At the r²SCAN+U level, ZnFe2(SeO4)4 (P-1) shows a modulus of rigidity of 15 GPa and a Young's modulus of 39 GPa. At the DFT (r2SCAN) level, Co2SiTa (Fm-3m) shows a modulus of rigidity of 90 GPa and a Young's modulus of 240 GPa. At the DFT (r2SCAN) level, HfO8Sn3 (Pmma) shows a modulus of rigidity of 100 GPa and a Young's modulus of 260 GPa. At the DFT (r2SCAN) level, CoGa2Ru (Fm-3m) shows a modulus of rigidity of 96 GPa and a Young's modulus of 246 GPa. At the DFT (r2SCAN) level, Fe2(TeO3)3 (P63/m) shows a modulus of rigidity of 16 GPa and a Young's modulus of 42 GPa. According to r²SCAN+rVV10, S3Se3Sn3TaTi2 (P63) has a modulus of rigidity of 23 GPa and a Young's modulus of 61 GPa. According to DFT-PBEsol, Ag3In2Mn (Pm) has a modulus of rigidity of 34 GPa and a Young's modulus of 91 GPa. At the DFT (r2SCAN) level, LaNiZn (Pnma) shows a modulus of rigidity of 17 GPa and a Young's modulus of 46 GPa. According to DFT (r2SCAN), GeNbSc (P4/nmm) has a modulus of rigidity of 44 GPa and a Young's modulus of 117 GPa. At the r²SCAN+rVV10 level, SrGeTe2 (R-3m) shows a modulus of rigidity of 28 GPa and a Young's modulus of 70 GPa. At the DFT-PBEsol level, As8Ni9 (Fm-3m) shows a modulus of rigidity of 47 GPa and a Young's modulus of 124 GPa. At the r²SCAN+rVV10 level, ErKTe2 (R-3m) shows a modulus of rigidity of 21 GPa and a Young's modulus of 53 GPa. At the DFT (r2SCAN) level, Rh3Bi2Te (Cmcm) shows a modulus of rigidity of 42 GPa and a Young's modulus of 114 GPa. At the DFT (r2SCAN) level, Ba2Pt8Rb (Cm) shows a modulus of rigidity of 52 GPa and a Young's modulus of 136 GPa. At the DFT-PBEsol level, VCr2C2H (P-3m1) shows a modulus of rigidity of 194 GPa and a Young's modulus of 476 GPa. According to r²SCAN+rVV10, Y2Bi2O (C2/m) has a modulus of rigidity of 31 GPa and a Young's modulus of 78 GPa. At the r²SCAN+rVV10 level, AsIrSe (Pmn21) shows a modulus of rigidity of 96 GPa and a Young's modulus of 241 GPa. According to DFT-PBEsol, Ge2Ti (Cmcm) has a modulus of rigidity of 82 GPa and a Young's modulus of 199 GPa. At the DFT (r2SCAN) level, NaNbN2 (R32) shows a modulus of rigidity of 29 GPa and a Young's modulus of 76 GPa. At the DFT (r2SCAN) level, Bi2NaTa4Zr2 (I4/mmm) shows a modulus of rigidity of 29 GPa and a Young's modulus of 76 GPa. According to DFT (r2SCAN), Na2O5Si2 (I4/m) has a modulus of rigidity of 16 GPa and a Young's modulus of 43 GPa. Experimentally, Na2O5Si2 (amorphous) has a shear modulus of 22.9 GPa and a Young's modulus of 60.3 GPa. At the r²SCAN+rVV10 level, As4CaGeNaSn3 (Pm) shows a modulus of rigidity of 35 GPa and a Young's modulus of 86 GPa. At the DFT-PBEsol level, Ti2Mo2N3 (Cmmm) shows a modulus of rigidity of 152 GPa and a Young's modulus of 391 GPa. At the r²SCAN+rVV10 level, Ag2Hg2SbZr15 (R-3m) shows a modulus of rigidity of 46 GPa and a Young's modulus of 121 GPa. According to r²SCAN+rVV10, Cl2DyLaO2 (P4mm) has a modulus of rigidity of 39 GPa and a Young's modulus of 102 GPa. At the r²SCAN+rVV10 level, AgCuMgSiTe4 (Pc) shows a modulus of rigidity of 17 GPa and a Young's modulus of 47 GPa. At the DFT (r2SCAN) level, C4Hf2Lu3Ti (P-3m1) shows a modulus of rigidity of 88 GPa and a Young's modulus of 214 GPa. According to DFT (r2SCAN), CaGa2O6Si (P21/c) has a modulus of rigidity of 56 GPa and a Young's modulus of 145 GPa. According to DFT (r2SCAN), Ba3O24Ru8 (P2/m) has a modulus of rigidity of 28 GPa and a Young's modulus of 76 GPa. According to DFT (r2SCAN), AgInNaO4Sc (P21/m) has a modulus of rigidity of 41 GPa and a Young's modulus of 110 GPa. According to DFT (r2SCAN), S38Ta6TiV12W (P-3) has a modulus of rigidity of 28 GPa and a Young's modulus of 68 GPa. At the DFT (r2SCAN) level, O16TaTl2V5 (Pm) shows a modulus of rigidity of 13 GPa and a Young's modulus of 33 GPa.